An O vacancy (charge +2; 3.0 Å into the orthorhombic Hf0.5Zr0.5O2 from the interface; nearest its centre are O at 2.2 Å, O at 2.2 Å and Hf at 2.3 Å) in a stack of o-Hf0.5Zr0.5O2(100)/a-SiO2 heterostructure was studied in PBEsol on HSE06 geometries (remark: atoms' shifts narrowly missed their lab check; one small model of the interface; the alloy is an ordered stand-in), where its defect-induced Zr 3d core-level binding-energy shift without final-state effects, for an individual atom 2.6 Å from the defect centre equals 0.35 eV, its defect-induced Hf 4f core-level binding-energy shift without final-state effects, for an individual atom 2.7 Å from the defect centre equals 0.24 eV, its initial-state contribution to the defect-induced O 1s binding-energy shift ΔEB of an individual atom 2.7 Å from the defect center (algebraically 3rd highest of 3 distinct shifts at that distance) equals 0.28 eV, its defect-induced ΔEB(O 1s) (initial state, one atom 2.7 Å from the defect center, 2nd highest of 3 distinct values there) equals 0.35 eV, its defect-induced O 1s core-level binding energy shift (initial-state approximation, single atom at 2.7 Å from the defect centre, highest-valued of 3 groups there) equals 0.47 eV and its defect-induced O 1s core-level binding-energy shift without final-state effects, for an individual atom 2.9 Å from the defect centre equals 0.31 eV.